Simulation summary

With ωB97M-V//r2SCAN+rVV10, we obtain for BCl3 adsorbate on β-phase Si3N4(0001) with 6.0 F and 6.0 NH per nm² (molecularly adsorbed at 0.67 per nm²) (remark: not checked against measurements) an E_ads (negative for stable adsorption) of -0.42 eV.

With LAK + Landauer transport, we obtain for the Σ5 (310)[001] symmetric tilt grain boundary in bcc Ta (remark: the same calculation in r2SCAN missed its lab check) a specific resistance (resistance × area) of 1.43 fΩ m², a ⟨R⟩, average electron reflection probability of 70.6 % and a Landauer–Büttiker conductance per unit area of 0.4925 ×10¹⁵ S/m².

With DFT (PBEsol), we obtain for rutile TiO2 with 2 Y for Ti and 1 O vacancy in 8 formula units (lowest arrangement found, (110) film at 0% biaxial strain, space group Imm2, the ideal rutile cell's axes a ≤ b, single domain at 0 K and fixed strain) (remark: the same calculation in r2SCAN+rVV10 missed its lab check; for one orientation of the dopants; undoped rutile TiO2 comes out much too soft) an avg. static dielectric constant κ of 35.3, an out-of-plane static dielectric constant of 14.1, an ε_s along a of 30.3, a static permittivity ε_b of 30.3 and a static permittivity parallel to the c axis of 45.4.

With LC-ωPBE-D3(BJ)/SMD//B3LYP-D4, we obtain for the aqueous cleavage of the Ti-N bond of Ti(NH2)3-NHTi(NH2)3 (a cluster model of a nitrogen-rich nitride of Ti) by H2O2 (keeping its O-O bond) (microsolvated by 3 extra waters, 1 mol/L etchant, metal binds the entering ligand first) (remark: this method missed its lab check; another path, with a much lower barrier, may be taken instead; the metal has fewer neighbors than in many solids, so may react far more easily than its film; the metal may hold too few waters; ωB97M-V's barriers on metals are below measured ones; forms with a further bridge, which can be much lower, were left out) a Δ‡G at 25 °C (greatest increase from the reactants or any preceding local minimum) of 45.8 kJ/mol and a common logarithm of the transition-state theory (TST) rate per bond per second in 1 molar etchant at 25 °C of 4.8.

With r2SCAN + T-matrix and Boltzmann transport, we obtain for arsenic at an interstitial site (As_{i}) in corundum (aluminum oxide) ([defect] = 1×10²⁰ cm⁻³, q = +3, ignoring scattering from mobile carriers) (remark: this method missed its lab check on dopants that give free carriers; the defect's scattering is probably a little low) a κ_lat perpendicular to c at 300 K of 25.3 W/m-K and a lattice contribution to the thermal conductivity in the c direction at 300 K of 26.4 W/m-K.

Calculations on the gas-phase dissociative electron attachment e⁻ + GeH3(SiMe3) → GeH2(SiMe3) + H⁻ with ωB97M-V//ωB97X-D3(BJ) (remark: not checked against measurements) yield a 0 K thermochemical limit for the reaction of 2.66 eV.

Calculations on thermal ALD of Ru on Ru(0001) from Ru(Me-amd)2(CO)2, then O3, then H2 (doses: 10 Pa for 2 s then 100 Pa for 10 s then 100 Pa for 10 s, with 5 s purges, Me-amd: N,N'-dimethylacetamidinate) with a mean-field microkinetic model on optB88-vdW//rev-vdW-DF2 (worse than guessing on published processes) (remark: this model missed its lab check; the model has no sink for the precursor's carbon, so any that stays limits growth; no growth of Ru, with solid RuO2 favoured; that may be false, as this functional puts deposition too far uphill) yield a net areal density of Ru atoms added per cycle at 100 °C of 0.00 atoms/nm².

Calculations on TiI4* + AlI3* -> AlI4* + TiI3* on Al-terminated Al3Ti (110) with harmonic transition-state theory on rev-vdW-DF2 (remark: this method missed its lab check on barriers; the program warned about an electronic state; close to its periodic image, so may depend on the cell's size; only an estimate, as no saddle converged; further bonds break past the saddle) yield a log10 of the forward rate constant in s⁻¹ at 200 °C, per site at unit coverages of -3.3, a log10 of the forward rate constant in s⁻¹ at 300 °C, per site at unit coverages of -0.4 and a log10 of the forward rate constant in s⁻¹ at 400 °C, per site at unit coverages of 1.7.

Calculations on the reaction WO2I(g) + e⁻ → WO2⁺(g) + I(g) + 2e⁻ with r2SCAN-D4//ωB97X-D3(BJ) (remark: not checked against measurements) yield a 0 K thermochemical limit for the reaction of 12.26 eV.

Calculations on the reaction Al(CH3CH(CH2)CH3)3Cl* → Al(CH3CH(CH2)CH3)2Cl* + CH3CH(CH2)CH3* on Al/Rh-terminated RhAl(110) with rev-vdW-DF2 yield a length of the breaking Al-C bond in the transition state of 3.06 angstrom, a ν‡ (magnitude of the imaginary frequency, fixed slab) of 59 1/cm, a net adsorbate charge at the transition state from Bader analysis of -0.29 e and a zero-point energy correction to the forward activation energy of 0.05 eV.

Calculations on the reaction AlH(Me-amd)* → Al(Me-amd)* + H* on Al/Co-terminated CoAl(110) (Me-amd: N,N'-dimethylacetamidinate) with rev-vdW-DF2 (remark: this method puts whole depositions too far uphill) yield a reaction energy E_rxn, non-interacting separate adsorbates of -0.08 eV.

Calculations on one N2 molecule in non-crystalline SiCN hydrogenated to 21 at.% H (cell formula Si46N32C26H28) with rev-vdW-DF2 on r2SCAN+rVV10 geometries (remark: not checked against measurements; the glass is a bond-switching model; for the intact gas, which may also react with the glass; may be too low, as a cell with no path isn't counted; in some cells the gas only turns or shifts at the saddle, or the gas is partly an ion, which semilocal DFT favours, or counted from a lower form of the glass, or the top is approximate, as no saddle converged) yield a median diffusion barrier over 4 cells (highest point on the lowest-barrier path through the glass, relative to the lowest-energy site) of 2.16 eV.

With HSE06-D3(BJ)//r2SCAN+rVV10, we obtain for the reaction O-H* + Hf(NMe2)4 → O-Hf(NMe2)3* + HNMe2 (Hf(NMe2)4 = tetrakis(dimethylamido)hafnium) at a full inhibitor layer of pyridine (bound by pyridine + H* → C5H6N*; 1.4 per nm²) on amorphous TiO2 with 4.1 OH/nm² (in-plane cell area 1.46 nm²) (remark: not checked against measurements; includes a rearrangement of the surface; one patch of a glass that a learned potential made; the reference layer relaxed to a lower form) a ΔE_rxn (separated reactants → adsorbed products) of -2.41 eV and a ΔE_rxn (separated reactants → separated products) of -1.64 eV.

Calculations on the gas-phase ion-pair formation e⁻ + Sb(NMe2) → Sb⁻ + NMe2⁺ + e⁻ with B2GP-PLYP-D3(BJ)//ωB97X-D3(BJ) (remark: not checked against measurements; a ground state's spin is unsure; the ion is taken intact, though it has a lower isomer) yield a 0 K thermochemical limit for the reaction of 9.75 eV.

With HSE06 on r2SCAN geometries, we obtain for an In atom (bonded to 5 O at 2.02 to 2.40 Å) in amorphous indium gallium zinc oxide with an atomic ratio of In:Ga:Zn = 2:1:1 (melt-quench model no. 7, without defects) (remark: such values missed their lab check, which had only other elements; a learned potential made the glass) a ¹¹⁵In quadrupolar coupling constant C_Q of -366 MHz.

Calculations on the fluorine–copper complex (F_{O}–Cu_{Zn}) in B4 zinc oxide (Cs-symmetric defect, net charge +1) with HSE06 at r2SCAN's lattice yield a ⟨d(F–Zn)⟩ over 3 Zn neighbors of the defect F of 2.103 angstrom.

With harmonic transition-state theory on RPBE//rev-vdW-DF2, we obtain for the reaction Si3H8* → SiH3SiHSiH3* + H* on Si-terminated C54-TiSi2(111) precovered with 8.8 Si per nm² (1.36 nm² cell) a base-10 logarithm of the per-site reverse rate constant in s⁻¹ at 300 °C and unit coverages of -0.3 and a log10 of the reactive sticking coefficient at 300 °C of -15.1.

Calculations on a ferroelectric orthorhombic (Pca2_1) HfO2 (001) film sandwiched between short-circuited NiO2-terminated LaNiO3(001) electrodes (8 cation planes thick, cubic perovskite LaNiO3 strained to fit the film, abrupt single-domain model, polarization counted from cubic fluorite, planes counted from the interface that the polarization points away from) with r2SCAN+rVV10 (remark: not checked against measurements; the electrode is strained by up to 6.6%; an electrode reconstructed) yield a layer-projected DOS at the Fermi energy, cation layer 1 of 0.020 per eV per cation, a layer-projected DOS at the Fermi energy, cation layer 2 of 0.0094 per eV per cation, a layer-projected DOS at the Fermi energy, cation layer 3 of 0.0056 per eV per cation, a layer-projected DOS at the Fermi energy, cation layer 4 of 0.0016 per eV per cation, a layer-projected DOS at the Fermi energy, cation layer 5 of 0.00072 per eV per cation and a layer-projected DOS at the Fermi energy, cation layer 6 of 0.00063 per eV per cation.

Calculations on the polar o-phase of HfO2 (Pca2_1) with Sn substituting 6.25% of the cations and 1.56% of the O sites left vacant without charge compensation (mechanically free, single SQS configuration Hf30Sn2O63, uniform polarization flip, spacer layers turn polar and polar layers turn into spacers) with HSE06 on r2SCAN+rVV10 geometries (remark: not checked against measurements; may be too low, as this method's own top may lie elsewhere) yield a transition-state energy for polarization switching, relative to the initial polar state of 36.9 meV per formula unit.

Calculations on gaseous NEtMe2⁺ (doublet, cation of: ethyldimethylamine) with ωB97X-D3(BJ) yield a lowest net Hirshfeld charge on any CH3 fragment of 0.13 e, a most positive stockholder (Hirshfeld) charge on a single CH3 moiety of 0.29 e, a net Hirshfeld charge on the CH2 fragment of 0.19 e, a Hirshfeld charge q(N) of 0.10 e, a lowest CH3 group spin population (Hirshfeld) of 0.06 and a maximum Hirshfeld spin on an individual CH3 fragment of 0.12.

Calculations on the gas-phase dissociative ionization e⁻ + BMeF2 → BMeF + F⁺ + 2 e⁻ with ωB97M-V//ωB97X-D3(BJ) (remark: not checked against measurements) yield a 0 K thermochemical limit for the reaction of 24.87 eV.

With transition-state theory on rev-vdW-DF2//r2SCAN+rVV10, we obtain for the reaction Ge2H6 → GeH2(GeH3)* + H* (opening one of the surface's Si-Si bonds) on Si(100)-(2×1):Cl with one Cl per dimer atom (1.18 nm² supercell, gas pressure 10 Pa) (remark: this method missed its lab check on sticking probabilities; a lower path may exist; with estimated vibrations) a log10 of the first-order rate constant for reaction of the adsorbed species, in s⁻¹, at 250 °C of -7.8.

Calculations on the reaction Mo(N(CH3)2)4* → Mo(N(CH3)2)3* + N(CH3)2* on Mo(110) precovered with 4.6 H per nm² (slab cell with a surface area of 1.75 nm²) with optB88-vdW//rev-vdW-DF2 (remark: the same calculation in rev-vdW-DF2 missed its lab check on clean surfaces' barriers; the top lies below the separated reactants or products) yield an activation barrier relative to the adsorbed reactant of -0.01 eV, an E_TS relative to the gas-phase reactant of -3.81 eV and an E_TS(covered) − E_TS(clean), both relative to the gas phase of 0.13 eV.

With r2SCAN meta-GGA, we obtain for C on Si's site in ZrSi2 (Cmcm) (the 4c Si site whose nearest neighbor is Si at 2.60 Å) a relaxation volume V_rel calculated with a supercell of 216 lattice sites of -4.0 Å^3, a shortest defect–Si distance of 2.03 angstrom, an off-centre displacement of the C defect atom from its site of 0.57 angstrom and a Q_Bader(C), defect atom of -1.82 e.

With ωB97M-V//ωB97X-D3(BJ), we obtain for the ReO(OH) + O⁻ channel of DEA to gaseous ReO2(OH) (remark: not checked against measurements) a 0 K thermochemical limit for the reaction of 5.28 eV.

With ωB97X-D3(BJ), we obtain for the reactant complex of the gas-phase reaction HfCpCl3 + Si(OH)(NH2)3 → Hf(OSi(NH2)3)CpCl2 + HCl (singlet; second reactant: a molecular model of a silanol on nitride; surface modeled: silicon nitride) a hafnium–chlorine distance for the bond that the reaction cleaves of 2.51 angstrom, a Mayer bond order of the reaction's scissile Hf–Cl bond of 0.87, a hydrogen–oxygen distance for the bond that the reaction cleaves of 0.97 angstrom, a Mayer bond order of the reaction's scissile H–O bond of 0.90, a Hf-O bond distance (bond that forms during the reaction) of 2.35 angstrom and a hafnium-oxygen bond order from Mayer analysis for the bond that the reaction forms of 0.33.

With r2SCAN+rVV10, we obtain for initially bare AlN(10-10), after adsorbing 1.1 HCl per nm² (0.93 nm² cell) a mean Bader charge before modification of surface N bonded to 1 H of the added atoms of -2.42 e, an avg. Bader partial charge, surface N carrying 1 added H, after modification of -2.05 e, a mean interatomic distance, prior to modification, along the N–Al back bonds that stay intact, for surface N binding 1 added H of 1.804 angstrom and a mean interatomic distance along intact N–Al back bonds in the modified surface, for surface N binding 1 added H of 1.891 angstrom.

With r2SCAN+rVV10, we obtain for wurtzite GaN co-doped with Mg (8.33% of cation sites) and Zr (8.33% of cation sites) (zero pressure, one Ga40Mg4Zr4N48 SQS) a calculated density of 5.779 g/cm3, an effective frequency of polar phonons polarized perpendicular to c of 541 1/cm and an effective polar phonon frequency along the c axis of 480 1/cm.

Calculations on vacancy-assisted cobalt migration in vanadium nitride (P-6m2, #187) (on the V sublattice, in a pair with one V vacancy) with optB86b-vdW on r2SCAN geometries (remark: not checked against measurements; activation energies built on it missed their lab check) yield a migration barrier within the (001) plane of 2.20 eV, an upper limit on the migration energy for diffusion in all three dimensions of 2.88 eV and a highest saddle-point energy for solute jumps, relative to the most stable solute–vacancy pair of 1.95 eV.

Calculations on Be2CaGe2 (P4/nmm, #129) (r2SCAN-relaxed structure) with LAK + Boltzmann transport with a constant mean free path (remark: the same calculation in r2SCAN missed its lab check; so anisotropic that a polycrystal's value can lie far from the mean) yield a 295 K Hall concentration (unsigned, from the mean Hall coefficient) of 1.32 ×10²² cm⁻³ and a Hall-effect mobility at 295 K per nm of carrier mean free path of 2.20 cm2/V·s.

With HSE06 on r2SCAN geometries, we obtain for an In atom (bonded to 5 O; to 6 O without the defect; 2.39 Å from the defect) at an O vacancy holding one H (charge +1; as H on metal; the missing O was bonded to 1 In and 3 Zn; nearest metals Zn at 1.9 Å, Zn at 1.9 Å, Zn at 1.9 Å, In at 2.4 Å and Zn at 3.4 Å) in amorphous indium gallium zinc oxide with an atomic ratio of In:Ga:Zn = 1:1:4 (remark: such values missed their lab check, which had only other elements; a learned potential made the glass) a ¹¹⁵In quadrupolar coupling constant C_Q of -417 MHz.

Calculations on the transition state for the gas-phase ligand-exchange reaction AlF3 + SiCl4 → AlClF2 + SiCl3F (reaction path with spin multiplicity 1) with ωB97X-D3(BJ) yield an absolute value of the imaginary frequency of 93 1/cm and a Hirshfeld charge of the first reactant fragment of -0.09 e.